DFT results

Crystal  Symmetry  Case  Method  Remark  Result
BaO6P2  P-31m, No. 162  lattice fixed to that of RaP2O6  HSE06  -  theoretical band gap 6.06 eV
CaCrF6In  P312, No. 149  -  HSE06  -  hole effective mass (harmonic mean over directions) 2.268 m_0; largest single-site spin moment (m_max) 2.589 μB
Ca4PbTe5  I4/mmm, No. 139  +5.4% shear, axes [100] and [001]  HSE06  -  theoretical band gap 1.69 eV
tetragonal PtS  -  -1% [100] uniaxial strain  BEEF-vdW  -  softest optical mode frequency at q = 0 (negative if unstable) 100.5 cm⁻¹
Mo2Ta2V  R-3m, No. 166  -  PBEsol  -  density of states N(E) averaged over approximately EF ± 0.2 eV 0.823 states/eV per atom; Voigt–Reuss–Hill shear modulus 74.10 GPa; isotropic Young's modulus in the Voigt–Reuss–Hill (VRH) scheme 200.8 GPa; elastic stiffness c11 324.3 GPa; elastic stiffness c12 183.6 GPa; elastic stiffness c13 190.8 GPa
F5GaLi2  P4/mmm, No. 123  -  HISS  doubtful: the cell is unstable against strain in DFT  elastic stiffness c11 64.31 GPa; elastic stiffness c12 4.85 GPa; elastic stiffness c13 4.34 GPa; elastic stiffness c33 166.9 GPa; elastic stiffness c44 -85.02 GPa
Nb3Rh  Fm-3m  -  r2SCAN  without LO-TO splitting  top zone-centre optical mode 227 cm⁻¹
Mg3O4Zn  P-6m2, No. 187  -  rigid-ion Morse (force field)  -  volume 11.2 Å3/atom
In2PSb  Cm  -  PBEsol  -  Voigt–Reuss–Hill shear modulus 25.31 GPa; isotropic Young's modulus in the Voigt–Reuss–Hill (VRH) scheme 65.44 GPa; polycrystalline Poisson's ratio ν (Hill average) 0.293; hardness (Vickers, empirical estimate) 3.822 GPa; vL (polycrystal) 4.018 km s⁻¹; polycrystalline transverse sound velocity 2.175 km s⁻¹
LaMg3  Fm-3m, No. 225  -  PBEsol  -  Voigt–Reuss–Hill shear modulus 27.61 GPa; isotropic Young's modulus in the Voigt–Reuss–Hill (VRH) scheme 67.26 GPa; elastic stiffness c11 62.49 GPa; elastic stiffness c12 28.42 GPa; elastic stiffness c44 38.15 GPa; polycrystalline Poisson's ratio ν (Hill average) 0.218
MoSSe3Sn  P3m1, No. 156  at a pressure of 1.5 GPa  r2SCAN+rVV10  -  softest optical mode frequency at q = 0 (negative if unstable) 32.13 cm⁻¹
Cl6CsInNa2  R3, No. 146  -  PET-OMAD-S (machine-learned potential)  -  formation energy -1.60 eV/atom